Calculated properties

| Compound | Space group | System | Theory | Remark | Result |
|---|---|---|---|---|---|
| Pb₂Fe₂Lu | I4/mmm | - | SevenNet-0 (machine-learned potential) | doubtful: it relaxed to a cell whose proportions differ from the given one's by over 8% | B0 70 GPa |
| ZrTiSr₂O₆ | I4/m | - | DFT-PBE | - | ρ 5.176 g/cm3; mean nearest-neighbour (NN) spacing 2.125 Å; a-axis lattice constant 5.683 Å; c lattice constant 8.152 Å; average distance from the Zr site to its 6 nearest neighbors 2.092 Å |
| InCdScO₄ | R3m | (0001)-plane biaxial strain: +1.6% | DFT-PBEsol | - | computed direct band gap 1.251 eV |
| SnGaCuAg₅ | Pmm2 | - | revPBE | - | E_f 0.02 eV per atom |
| ordered Sn₀.₇₅Si₀.₂₅O₂ | P2 | - | mBJ | doubtful | hole effective mass (harmonic mean over directions) 2.908 m_e |
| BN | P6̄m2 | +3% biaxial strain parallel to (0001), zero out-of-plane strain | DFT (LDA) | - | energy relative to the unstrained structure 51.26 meV/atom; average in-plane stress (σxx + σyy)/2 (tensile > 0) 30.07 GPa |
| VTiCN | P4/mmm | - | WC | without LO-TO splitting | top zone-centre optical mode 653 cm^-1 |
| BaCaZr2O6 | P4/mmm | on the lattice of SrCaZr2O6 | DFT (r2SCAN) | - | mean nearest-neighbour (NN) spacing 2.222 Å; average distance from the Ba site to its 12 nearest neighbors 2.965 Å |
| NiRuGdSi₂ | I4̄m2 | under uniaxial strain of +0.75% in the [001] direction | DFT-PBE | - | DOS within ~0.2 eV of EF 0.512 states/eV per atom; spin polarization near EF 0.84 %; maximum local spin moment 6.802 Bohr magnetons; energy relative to the unstrained structure 0.445 meV/atom; σ (uniaxial, tension positive) 1.293 GPa |
| ZrSe₂ | P3̄m1 | - | CHGNet 0.3.0+D3(BJ) (machine-learned potential) | without LO-TO splitting | top zone-centre optical mode 192 cm^-1 |
| Mg₃P₂ | P3̄m1 | - | PET-MAD-S 1.6 (machine-learned potential) | - | Hill-averaged shear modulus GH 34.81 GPa; Young's modulus E in the Hill approximation 88.79 GPa; elastic constant C11 131.2 GPa; elastic constant C12 51.39 GPa; elastic constant C13 31.02 GPa; elastic constant C33 110.0 GPa |
| ordered Ta₀.₅Nb₀.₅ | Cmmm | - | DFT-PBE | - | B0 183 GPa |